At the HSE06 level, the (100) surface of Cd3S2Te in Imm2, #44 (thickness t = 6.4 Å) shows an E_vac − E_VBM of 6.17 eV.
At the PBEsol+D3(BJ) level, the (11-20) surface of RbCsHCl in R3m, #160 (thickness t = 9.1 Å) shows an E_vac − E_VBM of 3.35 eV.
At the MS1 level, the (11-20) surface of MgMoN2 in P63/mmc (7.2 Å film) shows an E_vac − E_VBM of 3.54 eV.
At the r2SCAN level, the (010) surface of Nb2Te3 in C2/m (3.6 Å film) shows an E_vac − E_VBM of 4.79 eV.
At the HISS level, a neutral indium antisite on the niobium site in a sheet of NbInO3 (supercell size: 30 atoms) (remark: doubtful) shows an E_vac − E_VBM of 5.16 eV.
At the HSE12s level, the (100) surface of MgCd4S3Te2 in I-4m2 (4.3 Å film) shows an E_vac − E_VBM of 5.95 eV.
According to HSE06, the (11-20) surface of InZnCsCl6 in P312, #149 (thickness t = 9.7 Å) has an E_vac − E_VBM of 8.27 eV.
According to rVV10, a nanosheet of zirconium trisulfide in P2_1/m, #11 (2-layer) has an E_vac − E_VBM of 6.14 eV.
According to r2SCAN, the (110) surface of Pb5SnS6 in P2/m (10.8 Å film) has an E_vac − E_VBM of 4.73 eV.
According to HISS, the (001) surface of SrRbCl3 in Pnma, #62 (thickness t = 3.8 Å) has an E_vac − E_VBM of 7.61 eV.
According to r2SCAN, the (010) surface of HNiOCl in R3m, #160 (thickness t = 4.9 Å) has an E_vac − E_VBM of 6.52 eV.
According to r2SCAN, the (100) surface of RbCu2I3 in Pnma (13.9 Å film) has an E_vac − E_VBM of 4.57 eV.
At the HSE06 level, the (010) surface of Zn2SnCs2Te4 in C2/m, #12 (thickness t = 6.7 Å) shows an E_vac − E_VBM of 3.28 eV.
At the LDA level, the (001) surface of CaCoF4 in I41/a (5.5 Å film) shows an E_vac − E_VBM of 5.37 eV.
According to vdW-DF3-opt1, the (10-10) surface of Pb3Sn3S2Se4 in P-3m1 (3.6 Å film) has an E_vac − E_VBM of 4.76 eV.
At the HISS level, the (11-20) surface of Na2K3RbAs2 in P3m1, #156 (thickness t = 10.6 Å) shows an E_vac − E_VBM of 2.96 eV.
At the TASK level, the (010) surface of SnSrS2 in Cm, #8 (thickness t = 8.8 Å) shows an E_vac − E_VBM of 3.47 eV.
According to r2SCAN, the (010) surface of Zn4CdS2Te3 in Cm, #8 (thickness t = 6.2 Å) has an E_vac − E_VBM of 5.75 eV.
At the v2-sregTM level, the (100) surface of bismuth cobaltite in Pnma, #62 (thickness t = 10.9 Å) shows an E_vac − E_VBM of 5.06 eV.
According to LDA, the (010) surface of Hg3S2Se in Cmc2_1, #36 (thickness t = 10.9 Å) has an E_vac − E_VBM of 5.60 eV.
According to PBEsol, the (11-20) surface of Ga3InAsSb3 in R3m, #160 (thickness t = 4.3 Å) has an E_vac − E_VBM of 4.95 eV.
At the r2SCAN level, the (11-20) surface of BiMnCsCl6 in P312, #149 (thickness t = 10.2 Å) shows an E_vac − E_VBM of 6.12 eV.
According to HISS, a nanosheet of bismuth selenobromide (remark: doubtful) has an E_vac − E_VBM of 7.00 eV.
According to PBEsol+D3, the (100) surface of MgHg4STe4 in I-4m2 (9.1 Å film) has an E_vac − E_VBM of 5.19 eV.
According to PBEsol+D3, a nanosheet of BiSbSe2Te in R3m, #160 (layer number N = 1) has an E_vac − E_VBM of 5.42 eV.
At the HSE06 level, the (010) surface of In5N2As2Sb in Cm, #8 (thickness t = 4.0 Å) shows an E_vac − E_VBM of 5.64 eV.
At the PBEsol level, the (100) surface of ordered In0.6Ga0.4P in I-4m2, #119 (thickness t = 6.0 Å) shows an E_vac − E_VBM of 5.15 eV.
According to r2SCAN, the (0001) surface of bismuth sulfide in R-3c, #167 (thickness t = 6.2 Å) has an E_vac − E_VBM of 5.11 eV.
According to MS-PBEl, the (100) surface of CaAg2SiSe4 in I222 (10.6 Å film) has an E_vac − E_VBM of 5.12 eV.
At the r2SCAN+D4 level, the (100) surface of B5N4P in I-4 (9.0 Å film) shows an E_vac − E_VBM of 5.35 eV.
According to r2SCAN+D3(BJ), a sheet of ZrPtSe2Te2 in Cm (1 layer) (remark: doubtful) has an E_vac − E_VBM of 5.09 eV.
According to LDA, the (010) surface of SrSiO3 in Pna21 (22.5 Å film) has an E_vac − E_VBM of 5.39 eV.